First-principles data

PBEsol gives the (1 0 0) facet of lanthanum platinum borocarbide [I4/mmm, no. 139] (7.7-Å-thick slab) a surface energy of 1.95 J/m². LDA gives the (1 0 1) facet of chromium ruthenium silicide (CrRu5Si4) [P4/mmm, no. 123] (8.5-Å-thick slab) (remark: not the ground state; doubtful: it includes the strain energy of another functional's geometry) a surface energy of 3.20 J/m². MACE-MPA-0 (machine-learned potential) gives the (1 0 0) facet of yttrium scandium arsenide (YScAs) [P4/nmm, no. 129] (4.1-Å-thick slab) a surface energy of 0.96 J/m². PET-OMat-S (machine-learned potential) predicts that the (1 1 0) facet of intermetallic FeRh2Al3 [P4/mmm, no. 123] (4.1-Å-thick slab) has a surface energy of 1.82 J/m². vdW-DF3-opt2 predicts that the (1 0 0) facet of intermetallic CoNi2Al4 [C2/m, no. 12] (8.8-Å-thick slab) (remark: doubtful: it includes the strain energy of another functional's geometry) has a surface energy of 1.66 J/m². HSE06 gives the (1 1 0) facet of cadmium fluoride [P42/mnm, no. 136] (14.5-Å-thick slab) a surface energy of 0.41 J/m². PBEsol gives the (1 0 1) facet of intermetallic La4Y4Sc [I4/mmm, no. 139] (9.1-Å-thick slab) a surface energy of 1.10 J/m². PBEsol gives the (0 0 1) facet of intermetallic IrAg2Zn8 [Immm, no. 71] (11.4-Å-thick slab) a surface energy of 1.12 J/m². r²SCAN gives the (11-20) surface of AuAgCuIn [P3m1] (8.9 Å film) a surface energy of 0.61 J/m². r²SCAN predicts that the (0 1 0) facet of palladium telluride (Pd3Te2) [Ibam, no. 72] (16.4-Å-thick slab) has a surface energy of 0.40 J/m². LDA gives the (1 1 0) facet of ReMoS2Te2 [Imm2, no. 44] (5.0-Å-thick slab) (remark: doubtful: it includes the strain energy of another functional's geometry) a surface energy of 0.73 J/m². HSE06 gives the (0001) facet of hexagonal close-packed barium (3.6-Å-thick slab) (remark: doubtful: it includes the strain energy of another functional's geometry) a surface energy of 0.33 J/m². EAM (force field) predicts that the (0001) facet of intermetallic ZrCu3 [P63/mmc, no. 194] (8.4-Å-thick slab) has a surface energy of 1.24 J/m². HISS gives the (1 1 0) facet of intermetallic Rh4Al [I4/m, no. 87] (8.4-Å-thick slab) (remark: doubtful: it includes the strain energy of another functional's geometry) a surface energy of 2.55 J/m². N12 gives the (0 0 1) facet of Hf5CN4 [I4/mmm, no. 139] (11.3-Å-thick slab) (remark: doubtful: it includes the strain energy of another functional's geometry) a surface energy of 1.73 J/m². PBEsol predicts that the (10-10) surface of Sc3Rh4Zn [R-3m] (3.8 Å film) has a surface energy of 2.02 J/m². r2SCAN+SOC gives the (0 1 0) facet of intermetallic AuAg4Al [Cmmm, no. 65] (6.3-Å-thick slab) (remark: doubtful: it includes the strain energy of another functional's geometry) a surface energy of 1.13 J/m². MACE-MPA-0 (machine-learned potential) gives the (0 0 1) facet of magnesium orthosilicate [Fddd, no. 70] (10.8-Å-thick slab) a surface energy of 1.10 J/m². r²SCAN predicts that the (1 0 0) facet of disilicon carbide [I-4m2, no. 119] (4.9-Å-thick slab) has a surface energy of 1.86 J/m². LDA predicts that the (11-20) facet of intermetallic AgCu3Al3 [R3m, no. 160] (5.5-Å-thick slab) (remark: doubtful: it includes the strain energy of another functional's geometry) has a surface energy of 1.30 J/m². PBEsol gives the (11-20) facet of hafnium niobium vanadium nitride (HfNb2VN4) [P3m1, no. 156] (4.4-Å-thick slab) a surface energy of 2.63 J/m². r²SCAN gives the (010) surface of Ti4TaMn [C2/m] (4.4 Å film) a surface energy of 2.16 J/m². r2SCAN+rVV10 predicts that the (001) surface of CrBr2 [P42/mnm] (7.5 Å film) has a surface energy of 0.62 J/m². HSE06 predicts that the (1 0 0) facet of orthorhombic perovskite sodium iron trifluoride (5.7-Å-thick slab) has a surface energy of 0.42 J/m². r2SCAN+SOC gives the (0001) facet of intermetallic TaRh3 [R-3m, no. 166] (11.0-Å-thick slab) a surface energy of 2.53 J/m². PBEsol predicts that the (001) surface of Mg5TiIr6 [Immm] (6.5 Å film) has a surface energy of 1.93 J/m². r²SCAN gives the (1 1 0) facet of intermetallic HfZr4Ag [P4/mmm, no. 123] (6.6-Å-thick slab) a surface energy of 1.65 J/m². MACE-MPA-0 (machine-learned potential) gives the (0 0 1) facet of intermetallic Cr2Co [I4/mmm, no. 139] (11.1-Å-thick slab) a surface energy of 2.72 J/m². r2SCAN+SOC gives the (11-20) facet of Au2Sr2PAs [P-6m2, no. 187] (11.0-Å-thick slab) (remark: doubtful: it includes the strain energy of another functional's geometry) a surface energy of 0.86 J/m². PBEsol+SOC predicts that the (110) surface of Fe5CoPt4 [Pmmm] (4.3 Å film) has a surface energy of 2.09 J/m². PBEsol gives the (1 0 0) facet of α-sodium monouranate (14.2-Å-thick slab) a surface energy of 0.53 J/m². r²SCAN gives the (1 0 1) facet of intermetallic Sc3Ni2Ga [P4/mmm, no. 123] (12.0-Å-thick slab) a surface energy of 1.73 J/m².